Computed values

Within r2SCAN on r2SCAN+rVV10 geometries, a surface Ir atom (bonded to O and 9 Ir, and to Ru of the adsorbate; 1.2 Å below the adsorbate-free surface's top heavy atom) beside the adsorbed product of the step Ru(EtCp)2 → Ru(EtCp)* + EtCp* on Ir(111), with a quarter layer of O in fcc hollows (2×2) (coverage 0.98 per nm²) (remark: the product may have lower forms) is found to have a Bader charge of Ir (ground state) of 0.15 e and a Bader charge of Ir (with the core hole, counting its charge) of -0.02 e.
A surface Al atom (bonded to 4 O, and to O of the adsorbate; 1.6 Å below the adsorbate-free surface's top heavy atom) beside intact adsorbed MeOH on OH-terminated α-Al2O3(0001) with terminal and bridging OH densities of 5.1 and 5.1 nm⁻², respectively (adsorbate coverage of 0.73 per nm²) was studied in PBEsol ΔSCF on r2SCAN+rVV10 geometries (remark: its calibration, in a metal, may not carry over; a bond of the surface opens), where its core-level Al 2p3/2 binding energy (from the vacuum level of the adsorbate-free surface, calibrated to one measured line) equals 80.20 eV.
Within LAK on r2SCAN geometries, an In atom (neighbours O at 2.09, 2.12 and 2.17 Å; H at 1.91 Å; nearest metal Ga at 3.17 Å; 1.71 Å from the defect) with the most spin in its sphere at an O vacancy holding one H (charge 0; as H on metal; the missing O was bonded to 2 In and 1 Ga; nearest metals In at 1.7 Å, Ga at 2.0 Å, In at 2.2 Å, Zn at 3.8 Å and In at 3.9 Å) in amorphous In-Ga-Zn oxide (In:Ga:Zn = 2:1:1) (remark: not checked against measurements; a learned potential made the glass; it may ionize in a larger cell; the isotropic part lacks core polarization; this form is never the stable one in HSE06) is found to have an isotropic ¹¹⁵In hyperfine coupling of 2306 MHz, a principal ¹¹⁵In hyperfine value (smallest in size) of 2233 MHz, a principal ¹¹⁵In hyperfine value (middle in size) of 2244 MHz and a principal ¹¹⁵In hyperfine value (largest in size) of 2442 MHz.
The reaction SiCl2(g) + CH3* → CH2(SiHCl2)* (insertion in a surface bond) at a surface Si atom on otherwise H-covered 4H-SiC(11-20) (a neighbouring C bears H, 1.07 nm² cell) was studied in r2SCAN+rVV10, where its length of the new Si-C bond in the product equals 1.85 Å and its length of the new Si-H bond in the product equals 1.47 Å.
Within DFT-r2SCAN, CoSi [P213] (B20 structure, in shear on (001) along [010], other stresses relaxed) is found to have a shear modulus (at small strain) of 136 GPa.
La on Ta's site in Ta2AlC [P63/mmc] was studied in PBEsol on r2SCAN geometries (remark: not checked against measurements), where its solution energy (against bulk La and bulk Ta) equals 3.20 eV.
SiF4(ads) → SiF3(ads) + F(ads) on Si-terminated PtSi(011), axes b < a < c, at an Si precoverage of 10.1 nm⁻² (slab cell with a surface area of 1.58 nm²) was studied in harmonic transition-state theory on r2SCAN+rVV10//rev-vdW-DF2 (remark: the same calculation in rev-vdW-DF2 missed its lab check on clean surfaces' barriers), where its log10 of the forward rate constant in s⁻¹ (200 °C) equals 2.6, its log10 of the forward rate constant in s⁻¹ (300 °C) equals 4.2, its log10 of the forward rate constant in s⁻¹ (400 °C) equals 5.3, its log10 of the backward rate constant in s⁻¹ (300 °C, per site at unit coverages) equals -1.7 and its log10 of the reaction probability per collision from the gas (300 °C) equals -8.4.
Interstitial Sb (Sb_i) in CoSi2 [#225] was studied in RPBE on r2SCAN geometries (remark: not checked against measurements; a lower, disordered structure isn't counted; it pushes an atom of Co off its site), where its solution energy (against bulk Sb) equals 3.56 eV.
The band of the C-C stretch of CH3 bonded to C (mixed with the rock of CH3 bonded to C; the higher in wavenumber of 2 such; one mode per cell) at the reacting site before the step O-Hf(NEtMe)(OH)2* + H2O → O-Hf(OH)3* + HNEtMe (earlier: Hf(NEtMe)4 binds at O-H and loses NEtMe as HNEtMe, then H2O replaces the grafted group's NEtMe with OH, releasing HNEtMe (twice)) on α-cristobalite SiO2(101) with 4.9 single silanols per nm² (1.6 nm² cell) was studied in r2SCAN+rVV10, where its mean length of the stretching bonds equals 1.526 Å, its Cartesian force constant between the bond's two atoms (along the bond) equals 17.5 eV/Å² and its share of the named motion in the band equals 30 %.
An O atom (bonded to 3 In and 1 Zn; 3.06 Å from the defect) at an O vacancy holding two H (charge +2; as one H on metal and a hydroxyl; the missing O was bonded to 2 In and 2 Zn; nearest metals In at 2.1 Å, Zn at 2.1 Å, Zn at 2.4 Å, In at 2.8 Å and Zn at 3.0 Å) in amorphous InZnO_x (In/Zn = 1/2) was studied in HSE06 on r2SCAN geometries (remark: such values missed their lab check; a learned potential made the glass), where its quadrupole coupling C_Q of ¹⁷O equals -2.21 MHz.
h-BN-like ZnO with 25% Be substitution on the cation sublattice, layers constrained to be planar (on a wurtzite-phase (0001) template at -3% epitaxial strain, single quasirandom Zn36Be12O48 supercell) was studied in DFT-PBEsol (remark: not checked against measurements), where its energy relative to the wurtzite film equals 281.4 meV per formula unit.
Within DFT-r2SCAN, the recoil ejection of F from the surface of initially bare diamond(100), with symmetric dimers (2×1), then modified (added F: 2.0 per nm²) (T = 0 K, cell area A = 1.01 nm², outward recoil ⊥ surface, outermost F bound to 1 surface C) (remark: Bader's method divides the host's own bonds unreliably) is found to have a mean Bader charge of the C bonded to it (before the kick) of 0.59 e.
Within ωB97M-V//ωB97X-D3(BJ), gaseous SbH2(OtBu) (name: (tert-butoxo)dihydridoantimony) is found to have a O 2p share of the orbital emptied by vertical ionization of 32 %, a Sb 5p share of the orbital emptied by vertical ionization of 32 %, a H 1s share of the orbital emptied by vertical ionization of 15 %, a Sb 5s share of the orbital emptied by vertical ionization of 10 %, a C 2p share of the orbital emptied by vertical ionization of 9 % and a root-mean-square radius of the orbital emptied by vertical ionization of 2.0 Å.
An O atom (bonded to 1 Ga and 3 Zn at 1.90 to 2.10 Å) in amorphous InGaZnO_x (In/Ga/Zn molar ratio 1/1/4) (quenched, defect-free, sample ID 6) was studied in DFT-r2SCAN (remark: such values missed their lab check; a learned potential made the glass), where its quadrupole coupling C_Q of ¹⁷O equals -2.01 MHz and its field-gradient asymmetry η equals 0.42.
amorphous indium gallium zinc oxide (In:Ga:Zn = 2:3:1 in atomic ratio) with interstitial oxygen (site hosting a peroxide anion at net defect charge 0, cation–O distances 2.09 Å (Ga), 2.26 and 2.42 Å (both In) for one atom, 2.18 and 2.28 Å (both In) for the other) was studied in HSE06 (relaxed in HSE06) (remark: a learned potential made the glass; not checked against measurements, and a related check on crystals missed; the RPA puts such levels lower in energy; one site in one model; includes a lasting rearrangement of the glass), where its transition level below conduction band (0/-2) equals 1.26 eV.
Within ωB97M-V/C-PCM//B3LYP-D4, Hf–O bond cleavage in Hf(OH)3-OHf(OH)3 (a cluster model of HfO2) by H2PO4⁻ in aqueous solution (with 3 extra explicit water molecules and 1 M etchant, route where the new group first attaches to the metal) (remark: this method missed its lab check; the metal has fewer neighbors than in many solids, so may react far more easily than its film; the metal may hold too few waters; ωB97M-V's barriers on metals are below measured ones; forms with a further bridge, which can be much lower, were left out) is found to have a Gibbs energy barrier at 25 °C (largest rise from the reactants or any minimum reached first) of 59.1 kJ/mol and a log10 of the Eyring rate per bond in s⁻¹ (25 °C, 1 mol/L of etchant) of 2.4.
transition state 1 of the Si(NH2)3-NH2 + HF2⁻ reaction in water (Si-N cleavage, silicon nitride cluster model) (2 further explicit waters, etchant at 1 mol/L, associative path; at this point: Si-F forms) was studied in B3LYP-D4/C-PCM, where its Si-N distance (bond to the leaving group) equals 1.706 Å, its magnitude of the imaginary frequency equals 152 cm-1, its Si-F distance (forming bond) equals 2.299 Å and its angle between the forming bond and the bond to the leaving group equals 80 degrees.
the gas-phase abstraction Cu(Me-amd) + O → Cu(CH3NC(CH3)NCH2) + OH (Me-amd: N,N'-dimethylacetamidinate) was studied in transition-state theory with Eckart tunneling on PBE0-D3(BJ)//ωB97X-D3(BJ) (remark: not checked against measurements; in ωB97M-V at 300 °C it's limited by collisions, so only an upper bound; overstated, as the saddle lies below the reactants; the pair may be trapped as a complex), where its log10 of the rate constant in cm³ molecule⁻¹ s⁻¹ (100 °C, high-pressure limit) equals -9.2, its log10 of the rate constant in cm³ molecule⁻¹ s⁻¹ (200 °C, high-pressure limit) equals -9.2, its log10 of the rate constant in cm³ molecule⁻¹ s⁻¹ (300 °C, high-pressure limit) equals -9.1 and its log10 of the rate constant in cm³ molecule⁻¹ s⁻¹ (400 °C, high-pressure limit) equals -9.1.
C on O's site next to C on O's site in β-Ga2O3 [C2/m] (charge +1, spin 1/2, on the O site with 3 Ga at a mean 1.91 Å and the O site with 3 Ga at a mean 1.91 Å, about Ci symmetry, nucleus: Ga with 3 O at 1.81 to 1.87 Å and 1 C at 1.97 Å, 1.97 Å from the atom with the most spin, mean of 2 alike) was studied in DFT-HSE06 (remark: the isotropic part lacks core polarization), where its isotropic ⁶⁹Ga hyperfine coupling a equals 687 MHz and its axial ⁶⁹Ga hyperfine coupling b (A∥ = a + 2b) equals 36.2 MHz.
Within DD-PBE0 on HSE06 geometries, the P–N complex (P_Si–N_O) in ZrSiO4 [#141] (-1 charge state, S = 1/2, symmetry close to C1) (remark: this charge is never the stable one) is found to have a net spin on all the N atoms of 0.00 electrons, a net spin on all the O atoms of 0.22 electrons, a net spin on all the P atoms of 0.01 electrons, a net spin on all the Si atoms of 0.02 electrons and a net spin on all the Zr atoms of 0.76 electrons.
The recoil ejection of N from the surface of restructured a-Si3N4 with NH2 and NH (N recoil perpendicular to and away from the surface, site 2.80 Å below the outermost atom, 3 N–Si surface bonds, cell area 1.16 nm², 0 K) was studied in DFT-r2SCAN (remark: not checked against measurements; a learned potential made the glass), where its frozen-atom removal energy (to take neutral N far away with every atom frozen) equals 9.74 eV.
rutile TiO2 with 2 Sc_Ti and 1 V_O per 24-f.u. cell (lowest-energy configuration found, zero stress, space group P1) was studied in r2SCAN+rVV10 (remark: not checked against measurements), where its effective coordination number of Sc equals 6, its largest displacement of Sc from its ideal site equals 0.06 Å and its largest displacement of O from its ideal site equals 0.20 Å.
The O atom (of those within 4 Å) whose 1s level changes most at interstitial H (charge -1) in amorphous InGaZnO_x (In/Ga/Zn molar ratio 5/1/3) was studied in HSE06 on r2SCAN geometries (remark: such values missed their lab check; a learned potential made the glass; some sites include a lasting rearrangement of the glass; most sites probably have a lower form), where its size of the quadrupole coupling C_Q of ¹⁷O (mean over the 3 sites where it's bonded to 3 In and 1 Zn) equals 2.30 MHz and its size of the quadrupole coupling C_Q of ¹⁷O (mean over the 3 sites where it's bonded to 1 In, 1 Ga and 2 Zn) equals 2.39 MHz.
Within RPBE//rev-vdW-DF2, HCOOH* → HCOO* + H* on Mo(321) precovered with 2.7 CH2CHCH2/nm² (slab cell with a surface area of 1.11 nm²) (remark: any barrier to entering the layer is left out) is found to have an energy of the transition state relative to the gas-phase reactant of -0.11 eV.
Within r2SCAN with half a core hole, an O atom (of a hydroxyl; neighbours In at 2.26 Å (which has 6 O), In at 2.30 Å (5 O), In at 2.33 Å (6 O); H at 1.007 Å; 1.01 Å from the defect) at interstitial H (charge +1; as a hydroxyl; nearest metals In at 2.6 Å, In at 2.7 Å, In at 2.8 Å, In at 2.9 Å and In at 3.0 Å) in amorphous InZnO_x (In/Zn = 5/1) (remark: such values missed their lab check; a learned potential made the glass) is found to have a shift of the onset of the O K-edge absorption (relative to the same atom without the defect) of 1.98 eV and a shift of the centroid of the O K-edge absorption (relative to the same atom without the defect) of 1.69 eV.
a regular Hf-O bond near the interface of amorphous HfO2 on amorphous SiO2 (model 2) (0.9 Å into the amorphous HfO2 from interface 1, total charge 0, reaction: among the atoms of Hf-O + H2, a step that breaks Hf-O and H-H and forms Hf-O, Hf-H, Hf-O and O-H) was studied in HISS (remark: one path at one site in one model; may include a change elsewhere in the stack; the end differs between HSE06 and r2SCAN; not checked against measurements), where its reaction energy (final less initial state) equals 0.02 eV.
Within TASK, interstitial O near the interface of Al2O3 on 4H-SiC(0001) (0.4 Å into the amorphous Al2O3 from interface 2, the C face, (000-1), of 4H-SiC against Al2O3, bonded to 3 Si at charge +2, bonded to 2 Al + 1 C at charge -2) (remark: one site in one model; shallow levels aren't counted; includes a wider rearrangement of the stack; the defect moves or rebonds away from this site; its depth differs with its charge) is found to have a stable charge with the Fermi level at the VBM of 4H-SiC of 2 e and a stable charge with the Fermi level at the CBM of 4H-SiC of -2 e.
the fourth transition state in the aqueous cleavage of the Si-N bond of SiF3-NHCH3 (a cluster model of SiCN) by water (helped by H3PO4) (3 further explicit waters, etchant at 1 mol/L, associative path; at this point: Si-O breaks and H transfer) was studied in B3LYP-D4/C-PCM, where its Si-N distance (bond to the leaving group) equals 1.926 Å and its magnitude of the imaginary frequency equals 57 cm-1.
Within rev-vdW-DF2//r2SCAN+rVV10, the reaction SiH2(g) + NH2* → NH(SiH3)* (insertion in a surface bond) at a surface In atom on otherwise H-terminated InN(0001) (fractional H surface coverage 0.75, In-H at a neighbouring site, slab supercell with 1.30 nm² surface area per side) (remark: not checked against measurements; a higher saddle may lie on the way; a structure isn't fully relaxed; the surface rearranged as it relaxed) is found to have a transition-state energy (relative to the separated reactants) of -0.37 eV.
Within DFT-HSE06, the Ti–F complex (Ti_Zr–F_O) in monoclinic ZrO2 (charge 0, spin 1/2, on the O site with 3 Zr at a mean 2.09 Å, about C1 symmetry, nucleus: F with 1 Ti at 2.14 Å and 2 Zr at 2.18 to 2.28 Å, part of the defect, 2.14 Å from the atom with the most spin) (remark: in a test radical the isotropic part was over 25% off the all-electron value) is found to have a principal ¹⁹F hyperfine value (smallest in size) of 13.3 MHz, a principal ¹⁹F hyperfine value (middle in size) of -16.6 MHz, a principal ¹⁹F hyperfine value (largest in size) of -20.7 MHz and a core-polarization part of the isotropic ¹⁹F hyperfine coupling of -2.99 MHz.
neutral aqueous hydrolysis of Zr(OH)F2–OZr(OH)3 (a cluster mimicking ZrO2) at the Zr–O bond (hydrolysis in pure water, 3 additional explicit water molecules) was studied in LC-ωPBE-D3(BJ)/SMD//B3LYP-D4 (remark: this method missed its lab check; includes the metal's uptake of water; the metal may hold too few waters; forms with a further bridge, which can be much lower, were left out), where its Gibbs energy of the reactant complex relative to the separated reactants (25 °C) equals -102.8 kJ/mol, its Gibbs energy of the transition state relative to the separated reactants (Zr-O breaks, 25 °C) equals -50.5 kJ/mol and its Gibbs energy of the product complex relative to the separated reactants (25 °C) equals -67.0 kJ/mol.
Within r2SCAN on HSE06 geometries, Al on Si's site next to Se on Si's site in diamond cubic Si [Fd-3m] (charge 0, spin 1/2, about C3v symmetry, nucleus: Se with 3 Si at 2.50 to 2.51 Å and 1 Al at 2.55 Å, part of the defect, 2.5 Å from the atom with the most spin) (remark: probably depends on the cell's size) is found to have a net spin on the atom (in its Voronoi cell) of 0.030 electrons.